A Ga atom (neighbours O at 1.80, 1.81, 1.91 and 2.08 Å; nearest metal Ga at 3.08 Å; 2.22 Å from the defect) at an O vacancy (charge +2; the missing O was bonded to 1 In, 1 Ga and 1 Zn; nearest metals Ga at 2.2 Å, In at 2.5 Å, Zn at 2.6 Å, In at 3.1 Å and Ga at 3.5 Å) in amorphous In-Ga-Zn oxide (In:Ga:Zn = 3:2:1) was studied in HSE06 ΔSCF on r²SCAN geometries (remark: not checked against measurements; a learned potential made the glass; without the cell's charged background, about 0.2 eV higher per unit of positive charge), where its Ga 2p core-level shift (CLS) from the mean Ga binding energy in the pristine film equals 0.94 eV.

HI* → H* + I* on CH2CHCH2-precovered Ir(111) (2.9 CH2CHCH2/nm²) (A = 1.03 nm²) was studied in rev-vdW-DF2 (remark: this method missed its lab check on clean surfaces' barriers; no saddle, as the path falls straight to the products), where its highest energy on the proposed pathway, referenced to products adsorbed on separate slabs equals 1.65 eV.

Within r²SCAN+rVV10, the reaction ZnEt2 → ZnEt* + Et* (dissociative adsorption) on bare Cu2O(111) (simulation cell of area 1.24 nm²) (remark: not checked against measurements; includes a rearrangement of the surface; the reference surface relaxed to a lower form) is found to have a reactant E_ad (negative for exothermic adsorption) of -1.91 eV.

Within DFT (r2SCAN), a Ga atom (neighbours O at 1.84, 1.84 and 1.85 Å; H at 1.62 Å; nearest metal Ga at 3.11 Å; 1.62 Å from the defect) at an O vacancy holding one H (charge +1; as H on metal; the missing O was bonded to 1 In and 2 Ga; nearest metals Ga at 1.8 Å, In at 2.2 Å, Ga at 2.5 Å, Ga at 3.4 Å and Ga at 3.8 Å) in amorphous In-Ga-Zn oxide (In:Ga:Zn = 2:3:1) (remark: not checked against measurements; a learned potential made the glass; without the cell's charged background, about 0.2 eV higher per unit of positive charge; with the core hole its sign may differ) is found to have an initial-state Ga 1s binding energy relative to the average for gallium in the defect-free film of -0.01 eV and an initial-state ΔBE(Ga 1s) vs. the same atom without the defect of 0.20 eV.

An O atom (neighbours Ga at 1.85 Å (which has 5 O), Ga at 1.90 Å (6 O), Ga at 1.95 Å (5 O); 3.39 Å from the defect) at an O vacancy holding one H (charge +1; as H on metal; the missing O was bonded to 1 In and 2 Ga; nearest metals Ga at 1.9 Å, In at 2.3 Å, Ga at 2.8 Å, In at 3.5 Å and In at 3.6 Å) in a-In-Ga-O (cation ratio In:Ga = 1:1) was studied in LAK on r²SCAN geometries (remark: such values missed their lab check; a learned potential made the glass), where its C_Q(¹⁷O) equals 4.30 MHz and its η_Q equals 0.51.

Within G0W0@ωB97X-D3(BJ)//ωB97X-D3(BJ), gaseous CdS (name: cadmium monosulfide) is found to have a binding energy of occupied level 1, counted from the highest, with levels of like energy grouped of 8.2 eV.

The reaction GeH3CH3(g) → GeH2CH3* + H* (dissociative adsorption) at neighbouring atoms of two dimers in one row (bare Si and bare Si) on clean Si(001)-(2×1) (surface supercell of 2.36 nm²) was studied in r²SCAN+rVV10 (remark: this method missed its lab check on barriers), where its activation barrier relative to the adsorbed state equals 0.46 eV.

The etch step *Ga + *OH + HI(g) → *Ga-I + H2O(g) (HI turning OH into H2O) on hydroxylated β-Ga2O3(010) with 5.8 terminal and 5.8 bridging OH per nm² (in-plane cell area of 1.37 nm²) was studied in HSE06-D3(BJ)//r²SCAN+rVV10 (remark: not checked against measurements; a barrierless path may exist; a higher saddle may lie on the way; the saddle covers only a later part of the step; the saddle covers only part of the step), where its E(TS) − E(adsorbed products) equals 0.39 eV.

A Si atom (in C8H21N2Si; bonded to H and 2 N, and to N of the surface) of reacted SiH2(NEt2)2 (split into C8H21N2Si (on N and Si) and H (on Si)) on β-Si3N4 (0001) surface without adsorbates (surface coverage 0.67 nm⁻²) was studied in r²SCAN ΔSCF on r²SCAN+rVV10 geometries (remark: not checked against measurements; the surface is metastable, as it has a lower form; other products may be lower), where its silicon 2p3/2 core-level binding-energy shift relative to gas-phase BDEAS Si bonded to 2 H and 2 N equals 1.41 eV, its initial-state part of the Si 2p3/2 shift (relative to Si bonded to 2 H and 2 N in gaseous SiH2(NEt2)2) equals 2.67 eV and its final-state (screening) part of the Si 2p3/2 shift (relative to Si bonded to 2 H and 2 N in gaseous SiH2(NEt2)2) equals -1.26 eV.

gaseous Al(CF3)3 (name: tris(trifluoromethyl)aluminium) was studied in G0W0@ωB97X-D3(BJ)//ωB97X-D3(BJ) (remark: not checked against measurements), where its binding energy of occupied level 2, counted from the highest, with levels of like energy grouped equals 14.6 eV, its binding energy of occupied level 3, counted from the highest, with levels of like energy grouped equals 15.6 eV, its binding energy of occupied level 4, counted from the highest, with levels of like energy grouped equals 16.2 eV, its binding energy of occupied level 5, counted from the highest, with levels of like energy grouped equals 17.2 eV, its binding energy of occupied level 6, counted from the highest, with levels of like energy grouped equals 19.7 eV and its binding energy of occupied level 7, counted from the highest, with levels of like energy grouped equals 20.4 eV.

Ga on Si's site next to interstitial Li in alpha-quartz SiO2 [P3221] (in its lowest form at each charge) was studied in DD-r²SCAN (remark: the supercell may bias an open shell's anisotropy; not checked against measurements), where its slope of defect formation energy vs. (001) biaxial tensile strain, charge state +1, Fermi level at VBM equals -65 meV/%, its dE_f/dε for uniaxial stress ∥ [100] (ε > 0 in tension, q = +1, E_F = E_VBM, min. over orientations) equals -42 meV/% and its upper limit over orientations of the formation energy vs. tensile strain slope, uniaxial stress along [100], charge +1, Fermi energy at the valence band edge equals -5 meV/%.

Within hybrid DFT (HSE06), a complex of a substitutional nitrogen impurity at the oxygen site and a substitutional magnesium impurity at the zirconium site (N(O)–Mg(Zr)) in monoclinic zirconia [P2_1/c, No. 14] (charge +2, spin 1/2, on the O site with 3 Zr at a mean 2.09 Å, about C1 symmetry, nucleus: O with 1 N at 1.31 Å and 2 Zr at 2.17 to 2.47 Å, 1.31 Å from the atom with the most spin) is found to have a ¹⁷O HFC principal value A_ii (lowest in magnitude) of 15.7 MHz, a ¹⁷O principal hyperfine coupling constant (middle by magnitude) of 17.4 MHz, an oxygen-17 hyperfine interaction tensor eigenvalue farthest from zero of -96.9 MHz and a core-polarisation term of the isotropic ¹⁷O HFCC of 29.9 MHz.

An O atom (bonded to 1 In, 1 Ga and 2 Zn; 3.34 Å from the defect) at interstitial H (charge -1; as a hydroxyl; nearest metals Zn at 2.6 Å, Zn at 2.6 Å, In at 2.6 Å, In at 2.6 Å and Ga at 2.7 Å) in non-crystalline In–Ga–Zn oxide with [In]:[Ga]:[Zn] = 5:1:3 was studied in LAK on r²SCAN geometries (remark: such values missed their lab check; a learned potential made the glass; metals trap two of the electrons, and in HSE06 such forms are almost never as stable as charge +1; includes a lasting rearrangement of the glass), where its C_Q(¹⁷O) equals -2.59 MHz.

Within r²SCAN ΔSCF on r²SCAN+rVV10 geometries, an O atom (in C8H21HfO4; bonded to C and Hf; O-C 1.41 Å, O-Hf 1.94 Å; one of 2 alike) of reacted Hf(OEt)4 (turned into C8H21HfO4 (with H from the slab, on Ru)) on H-covered Ru(0001) (θ = 1 ML, fcc sites) (surface coverage 0.63 nm⁻²) (remark: its lab check passed, but had no case like this; other products may be lower) is found to have a BE(O 1s) relative to the Fermi edge with single-line experimental calibration of 530.67 eV.

The reaction B-O + H2 → B-H + H-O of one molecule with one B-O bond in BSG dielectric containing four boron atoms per 15 silicon atoms (represented by Si30B8O72) (for cleavage of an individual 1.37 Å B–O bond chosen for a low-lying transition state, target B bearing 3 O, departing O shared by 1 B and 1 Si, bridging angle 124°) was studied in PBE0-D3(BJ) on r²SCAN+rVV10 geometries (remark: not checked against measurements; the glass is a bond-switching model), where its ΔE(free molecule + empty glass → pre-reaction complex) equals -0.08 eV.

A substitutional manganese impurity at the zirconium site (Mn(Zr)) in ordered PbZr0.5Ti0.5O3 [R3m, No. 160] was studied in DD-RSH-CAM, where its nearest-neighbour distance d_NN of Mn (neighbour: O), charge -2 equals 2.07 Å, its magnitude of the Mn displacement from its lattice site for defect charge -2 equals 0.15 Å, its nearest-neighbour distance d_NN of Mn (neighbour: O), charge -3 equals 2.07 Å and its magnitude of the Mn displacement from its lattice site for defect charge -3 equals 0.14 Å.

the reaction HfCp2Cl2* + H* → HfCp2Cl* + HCl* on Si-terminated HfSi(210) (axes b < c < a) was studied in harmonic transition-state theory on optB88-vdW//rev-vdW-DF2 (remark: the same calculation in rev-vdW-DF2 missed its lab check on barriers; freeing the products takes more than this barrier; no saddle, and the path may rise further; a reactant or product has no intact minimum), where its log10 of the forward rate constant in s⁻¹ at 200 °C, per site at unit coverages equals -4.1, its log10 of the forward rate constant in s⁻¹ at 300 °C, per site at unit coverages equals -1.0 and its log10 of the forward rate constant in s⁻¹ at 400 °C, per site at unit coverages equals 1.2.

An ordered monolayer of the sulfonic acid C6H6O3S (R-SO3H → RSO3* + ½ H2, R = phenyl) on bare Au(111) substrate (surface density 3.92 molecules per nm², 2 in each cell) was studied in optB88-vdW on rev-vdW-DF2 geometries (remark: this kind of calculation missed its lab check; such changes were mostly too negative; noisy by about 0.05 eV; without the herringbone reconstruction), where its change in work function after coating (Δφ) equals -1.52 eV.

Within r²SCAN+rVV10, ZrO2:Ba (Pca2₁, 6.25% cation-site substitution, 3.12% of O sites vacant for charge balance) (epitaxially strained to the (111) plane of the polar phase at +2% biaxial strain, in its own lowest-energy orientation, single Zr30Ba2O62 SQS) (remark: not checked against measurements; the polar phase is strongly distorted; the best-oriented polar phase is strongly distorted) is found to have a total energy relative to the ferroelectric orthorhombic (Pca2_1) film of 0.0 meV per formula unit.

A substitutional silicon impurity at the oxygen site (Si(O)) in iridium oxide [P4_2/mnm, No. 136] was studied in DFT (r2SCAN), where its QTAIM atomic charge q(Si) equals 2.66 e, its atomic magnetic moment of silicon equals 0 μB, its V_rel equals 8.2 Å³ and its d_min(Si-O) equals 1.73 Å.

K on Si's site in RuSi [Pm-3m] (rich limits set by the pure elements or spontaneous vacancies, ignoring other compounds) was studied in RPBE on r²SCAN geometries (remark: not checked against measurements; may not be converged with the cell's size), where its solution energy of K under Ru-rich conditions, relative to bulk K equals 4.58 eV and its solution energy of K under Si-rich conditions, relative to bulk K equals 5.05 eV.

Mg on Ga's site in ZnInGaO4 [R3m] (ordered model, charge -1, no free-carrier scattering, 1e20 defects/cm³) was studied in HSE06 (partly with r²SCAN force constants) + T-matrix and Boltzmann transport (remark: the same calculation in r2SCAN missed its lab check on dopants that give free carriers; the defect's scattering is probably a little low; the real, disordered material conducts heat much less well), where its average phonon-defect scattering rate at 1.5 THz due to force-constant changes only equals 0.23 ns⁻¹ and its average phonon-defect scattering rate at 2 THz due to force-constant changes only equals 0.80 ns⁻¹.

An O atom (neighbours Ga at 1.85 Å (which has 4 O), Zn at 2.04 Å (4 O), In at 2.07 Å (5 O); 1.38 Å from the defect) at an O vacancy (charge +2; the missing O was bonded to 2 In and 1 Ga; nearest metals Ga at 2.0 Å, In at 2.4 Å, In at 2.4 Å, Zn at 3.1 Å and Ga at 3.3 Å) in non-crystalline In–Ga–Zn oxide with [In]:[Ga]:[Zn] = 2:1:2 was studied in LAK ΔSCF on r²SCAN geometries (remark: not checked against measurements; a learned potential made the glass; without the cell's charged background, about 0.2 eV higher per unit of positive charge), where its O 1s core-level shift (CLS) from the mean O binding energy in the pristine film equals 0.96 eV.

Within transition-state theory on rev-vdW-DF2//r²SCAN+rVV10, the reaction SiH2Cl2(g) → SiH2Cl* + Cl* (dissociative adsorption; SiH2Cl goes to the Ga adatom and Cl to the Ga rest atom) at an adatom and the nearest rest atom (bare Ga and bare Ga) on clean GaN(0001)-2×2 with Ga adatoms (1.05 nm² cell) (remark: r2SCAN+rVV10 missed its lab check on barriers) is found to have a base-10 logarithm of the per-site rate (s⁻¹, per free site) of barrier crossing from the gas at 1 Torr and 700 °C of 3.2, a base-10 logarithm of the per-site rate (s⁻¹, per free site) of barrier crossing from the gas at 1 Torr and 900 °C of 2.9, a base-10 logarithm of the per-site rate (s⁻¹, per free site) of barrier crossing from the gas at 1 Torr and 1100 °C of 2.8, a log10 of the rate constant in s⁻¹ from the adsorbed state at 700 °C of 12.0, a log10 of the rate constant in s⁻¹ from the adsorbed state at 900 °C of 12.1 and a log10 of the rate constant in s⁻¹ from the adsorbed state at 1100 °C of 12.1.